Calculated properties

A nanosheet of Au2MgS4Si was studied in DFT-PBEsol, where its ionisation energy equals 5.37 eV.

A sheet of BiSb3Te6 was studied in DFT-r2SCAN, where its ionisation energy equals 5.29 eV.

A nanosheet of GaSbSe2Te (+0.5% equibiaxial in-plane strain) was studied in DFT (LDA) (remark: doubtful), where its ionisation energy equals 4.63 eV.

A nanosheet of Bi2S3 was studied in HSEsol, where its ionisation energy equals 6.98 eV.

Within MS2, a sheet of Mo2S3Se (remark: doubtful) is found to have an ionisation energy of 5.69 eV.

Within SCAN, a nanosheet of Bi3SbTe6 is found to have an ionisation energy of 5.41 eV.

A nanosheet of Bi2Sb4Se6Te3 (+2.4% equibiaxial in-plane strain) was studied in HSE06@PBE, where its ionisation energy equals 5.96 eV.

A nanosheet of Bi2In3Sb2ScTe12 (+1.5% equibiaxial in-plane strain) was studied in DFT-PBE (remark: doubtful), where its ionisation energy equals 5.24 eV.